Calculated properties

crystal	space group	case	theory	remark	result
Ba1 Ca1 Ga10 Sc8	I4/mmm, tetragonal	-	r²SCAN	-	volume 20 Å^3/atom
Si1 Ti1 (1 0 0) surface	Cmmm, orthorhombic	5.4 Å film	r²SCAN	-	γ$_{surf}$ 1.7 J/m^2
Al1 Cu1 Te2	I$\bar{4}$2d, tetragonal	Au-on-Al substitution, 1 in 10	r²SCAN	-	lattice constant a 6.043 Å; lattice constant c 12.00 Å; average nearest-neighbor distance at the 4-coordinate dopant site 2.702 Å; change in average atomic volume -0.004 %
Co2PtAl3	-	(110) film, about 8 Å thick (on the ordered crystal's own axes), with Ga for the outermost Al	HSE	-	density of states N(E) averaged over approximately E$_F$ ± 0.2 eV 0.329 states/eV per atom; spin polarization near the Fermi level -1.36 %; largest local magnetic moment (spin contribution) 1.816 μ_B
Al1 Zn1 Zr2	-	(010)-oriented film, about 8 Å thick (on the ordered crystal's own axes), with Sn for the outermost Al	HSE	-	workfunction 3.4 eV
S8 V5	C2/m, monoclinic	Hf-on-vanadium substitution (site 1 of 3), 1 in 10	GGA-PBEsol	doubtful: the moment doesn't fit the electron count, so bands are partly filled on this k-mesh	density of states N(E) averaged over approximately E$_F$ ± 0.4 eV 0.609 states/eV per atom; spin polarization near the Fermi level 11.90 %; total spin moment per cell 1.762 μ_B; largest local magnetic moment (spin contribution) 1.515 μ_B
ordered In$_{0.5}$Ga$_{0.5}$Se	P3m1, trigonal	Bi-on-Se substitution (site 4 of 4), 1 in 16	r2SCAN+D3(BJ)	-	energy of substitution 2.3 eV
B1 Nb1 O4	F$\bar{4}$3m, cubic	P-on-O substitution, 1 in 16	GGA-PBEsol	-	energy of substitution 6.1 eV
P10 Si7 Sr1	P1, triclinic	-	HSE	-	enthalpy of formation -0.3 eV atom⁻¹
As1 Au1 Sr1 (1 1 0) surface	I4$_1$md, tetragonal	6.2 Å film	HSE03	-	ionization potential (IP) 3.9 eV
Au1 La1 Pb1	Cmc2$_1$, orthorhombic	Ce-on-La substitution, 1 in 8	r2SCAN+rVV10	-	total spin moment per cell 1.001 μ_B; largest local magnetic moment (spin contribution) 1.018 μ_B
O2 Sn1 V1	R$\bar{3}$m, rhombohedral	Pb-on-Sn substitution, 25% Pb	HSE	-	density of states N(E) averaged over approximately E$_F$ ± 0.4 eV 0.108 states/eV per atom; spin polarization near the Fermi level 6.23 %; total spin moment per cell 7.984 μ_B; largest local magnetic moment (spin contribution) 1.701 μ_B
Pt1 S1 Se3 Zr1	Pm, monoclinic	atomically thin sheet, 1 layer	rVV10	-	enthalpy of formation -0.7 eV atom⁻¹
Cr1 Ge2 Li1 O6 (0 0 1) surface	C2/c, monoclinic	10.2 Å film	LDA+U	-	magnetization M 0.3 μ_B/atom
Ni1 Te1	R3m, rhombohedral	P-on-Te substitution, 1 in 15	r²SCAN	-	energy of substitution 0.1 eV
In2 P4 Sn1 Zn1	I$\bar{4}$2m, tetragonal	Cd-on-In substitution, 1 in 8	HSE	-	theoretical maximum gap around the Fermi energy 1.382 eV; theoretical occupied-unoccupied gap 0.000 eV
Sc2 Te3 (0 1 0) surface	C2/c, monoclinic	18.3 Å film	r²SCAN	-	ionization potential (IP) 5.1 eV
C2 Tc1 U1 (0 0 1) surface	Pnma, orthorhombic	11.0 Å film	r2SCAN+D3(BJ)	-	density of states N(E) averaged over approximately E$_F$ ± 0.2 eV 1.273 states/eV per atom
ordered Rb$_{0.4}$Na$_{0.6}$Br (0 1 0) surface	C2/m, monoclinic	4.5 Å film	GGA-PBEsol	-	CBM depth below vacuum 1.7 eV
Ba6 Cu1 Ni1	P$\bar{3}$1c, trigonal	-	BLYP	-	density of states N(E) averaged over approximately E$_F$ ± 0.4 eV 0.727 states/eV per atom
Bi1 F1 S1 (11$\bar{2}$0) surface	P6$_3$mc, hexagonal	6.0 Å film	GGA-PBEsol	-	γ$_{surf}$ 0.5 J/m^2
CaNi2Ga2	I4/mmm	neutral Ca vacancy, 25-atom cell, from the pure elements	r²SCAN	-	energy of formation 3.5 eV
Ag2 Al2 Ba2 Ga3 Sn1	C2, monoclinic	-	BEEF-vdW	-	density of states N(E) averaged over approximately E$_F$ ± 0.4 eV 0.404 states/eV per atom
S7 Se1 V1 W3	P3m1, trigonal	Sb-on-Se substitution, 1 in 4	HSE06+D3(BJ)	doubtful: the run may have ended in a false, metastable or unconverged electronic or spin state	spin polarization near the Fermi level 37.03 %; total spin moment per cell 3.062 μ_B